Simulation summary

DFT (r2SCAN) gives a free-standing 4.06 nm thick (110) film of ScAl (space group Pm-3m) (17 atomic layers, 300 K, current along [001], by projection on atomic spheres) a percentage of ballistic conductance due to states more than 75% localized within 5 Å of the surface of 23 %.
r²SCAN+rVV10 predicts that an F atom (in F4W; bonded to W, and to Zr of the surface; F-W 1.99 Å, F-surface Zr 2.26 Å) of the adsorbed product of the step WF5* → WF4* + F* (earlier: WF6 dissociates at its bond to F) on ZrO2(-111) (monoclinic, clean surface) (adsorbate coverage of 0.75 per nm²) (remark: the product may have lower forms) has a height along the surface normal, measured from the adsorbate-free slab's topmost heavy atom of 1.4 Å.
optB88-vdW//rev-vdW-DF2 gives the reaction Rh(CH2CHCHCH2)(Cp)* → Rh(CH2CHCCH2)(Cp)* + H* on Rh(111) precovered with 10.2 O per nm² (surface cell area 1.57 nm²) (remark: the same calculation in rev-vdW-DF2 missed its lab check on clean surfaces' barriers; any barrier to entering the layer is left out) a TS energy vs. gas-phase reactant of -0.47 eV.
HSE06 ΔSCF on r²SCAN+rVV10 geometries gives an N atom (in C6H19N3OTa; bonded to 2 C and Ta; one of 2 alike) of the adsorbed product of the step O-Ta(NMe2)4* + H2O → O-Ta(NMe2)3(OH)* + HNMe2 (earlier: Ta(NMe2)5 binds at O-H and loses NMe2 as HNMe2) on non-crystalline InGaZnO4 carrying 6.9 OH per nm² of surface (adsorbate coverage of 0.86 per nm²) (remark: its lab check passed, but had no case like this; one small patch, and a learned potential made the glass; the surface is metastable, as it has a lower form; the product may have lower forms) an E_B(N 1s) (adsorbate-free surface E_vac = 0, calibrated to one experimental line) of 402.77 eV.
DD-r²SCAN gives a Fe substitutional on Ge in argutite (GeO2) (overall spin moment 2 μB when the defect charge is 0, 3 μB when it is -1, metastable arrangement when it is -1) (remark: a lower electronic state was found; such values missed their lab check) a vertical transition energy for radiative electron capture, initial charge state 0 of 1.68 eV, a vertical absorption energy for exciting an electron from the defect at charge -1 to the conduction band of 3.98 eV, a vertical emission energy for radiative capture of a hole by the defect in charge state -1 of 1.02 eV and a vertical optical ionization energy, hole to the valence band, initial charge state 0 of 3.32 eV.
DD-RSH-CAM gives an Ar interstitial in tetragonal PbTiO3 (remark: the carriers may be the host's own; a lower state may be missing; the guest may have taken a host atom's site; this method missed its lab check on levels) a ZPL position for electron capture by a center of charge +3 of 3.16 eV, a lattice relaxation energy for electron capture by the +3 charge state of 0.96 eV, a luminescence band maximum for radiative capture of an electron by the defect with charge +3 of 2.20 eV and a photoluminescence linewidth at 300 K for recombination of a conduction-band electron with the defect in charge state +3 of 0.73 eV.
rev-vdW-DF2//r²SCAN+rVV10 gives the etch step (*O)3Si(CH3) + Cl(g) → (*O)3Si(CH2•) + HCl(g) (Cl• taking H) on α-cristobalite SiO2(101) with 4.9 single silanols per nm² (1.63 nm² cell) (remark: r2SCAN+rVV10 missed its lab check on barriers; semilocal DFT tends to lower or remove radicals' barriers; the product is barely a minimum) an energy barrier for the back reaction from the adsorbed product complex of -0.04 eV.
r²SCAN+rVV10 predicts that the reaction H(g) + SiH3* → SiH2* + H2(g) (abstraction by a radical) at a surface Si atom on otherwise H-covered cubic SiC(001)-2×1 (3C polytype) (H on an adjacent Si, 1.52 nm² surface cell) has a zero-point energy correction to the reaction energy from the separated reactants to the separated products of 0.02 eV.
r²SCAN+rVV10//rev-vdW-DF2 predicts that the reaction MoO(PhEt)* → Mo(PhEt)* + O* on Mo(321) precovered with 13.2 O per nm² (1.67 nm² cell, PhEt: ethylbenzene) (remark: the same calculation in rev-vdW-DF2 missed its lab check on clean surfaces' barriers; the layer has a lower arrangement that the search missed; the barrier may be too high, as the path starts above the reactants' lowest state; the clean surface was searched harder than the layer; it binds differently on the clean surface) has a ΔE_a,app (covered − clean), with gas-phase reference states of 2.13 eV.
rev-vdW-DF2 predicts that ZnEt2 adsorbed on Cu(100), with half a layer of Cl in fourfold hollows (c(2×2)) (molecular adsorbate, areal density 0.99 nm⁻²) (remark: not checked against measurements) has a ΔE_ads (negative means binding) of -0.46 eV.
DFT (r2SCAN) predicts that an Co atom inserted into amorphous In2O3 (average of the lowest-energy sites of the cells) (remark: not checked against measurements; a learned potential made the glass; charge or spin leaves the guest in some cells; a charge between them is left out, as it didn't stay on the guest; inside a band) has a (+3/-1) defect level above the top of the valence band of 1.42 eV.
r²SCAN+rVV10 gives one N2 molecule in Y2Si2O7 (amorphous) (at one cell's bottleneck, in a ring of 2 Y, 3 Si and 5 O atoms, centred 1.1 Å from the nearest atom of the undisturbed glass, closest contact N to O 2.23 Å) (remark: not checked against measurements; a learned potential made the glass; bonds of the glass change; a lower path may be missing) a bottleneck energy of the easiest permeation path through the glass, relative to the permeant in vacuum of 3.43 eV, an overall diffusion barrier along the optimal minimum-energy path (MEP) through the glass, referenced to the lowest-energy site of 2.94 eV and a zero-point energy correction to the permeation barrier of 0.09 eV.
HSE06 on r²SCAN geometries gives an O atom (bonded to 3 Ga at 1.81 to 1.97 Å) in amorphous In-Ga-Zn oxide (In:Ga:Zn = 1:4:1) (defect-free, quenched sample 3) (remark: such values missed their lab check; a learned potential made the glass) a nuclear quadrupole coupling constant C_Q of ¹⁷O of 3.71 MHz.
r²SCAN+rVV10 predicts that the etch step *Al + *OH + HF(g) + NH3(g) → *Al-F + H2O(g) + NH3(g) (HF turning OH into H2O, with NH3 as the proton's relay) on hydroxylated α-Al2O3(1-102) slab with a terminal OH density of 4.1 nm⁻² and a bridging OH density of 4.1 nm⁻² (1.22 nm² surface cell) (remark: the saddle covers only a later part of the step) has a Al-F distance at the transition state (a bond that the reaction forms) of 1.74 Å, a N-H distance at the transition state (a bond that the reaction forms) of 1.01 Å, a O-H distance at the transition state (a bond that the reaction forms) of 1.00 Å, a scissile F–H bond length in the transition structure of 3.17 Å, a scissile N–H bond length in the transition structure of 2.15 Å and a scissile O–Al bond length in the transition structure of 1.93 Å.
r²SCAN+rVV10 predicts that a shorted metal-ferroelectric-metal structure of Pca2_1 ZrO2(111) with Ru(0001) as top and bottom electrodes (6 cation planes thick, hcp Ru strained to fit the film, abrupt single-domain model, polarization counted from cubic fluorite, with 1/2 F added for each outermost cation at its top interface, polarized away from the top interface, at the interface that the polarization points toward) (remark: not checked against measurements) has a distance between the film's outermost cation plane and the first electrode plane of 2.80 Å, a buckling of the interfacial electrode plane of 0.15 Å, a Bader charge per unit area of the electrode half nearer the interface of -0.72 e/nm², a Bader atomic charge averaged over the film's outermost O atoms of -1.27 e and a maximum height of the film's O atoms above its outermost cation plane of 0.79 Å.
hybrid DFT (HSE06) predicts that Ba on Hf's site next to Nb on Hf's site in monoclinic HfO2 (space group P21/c) (in its lowest form at each charge) (remark: the supercell may bias an open shell's anisotropy; it may have changed its form; not checked against measurements) has a (-1/-2) charge transition level above the VBM at -2% biaxial strain in the (001) plane of 4.534 eV.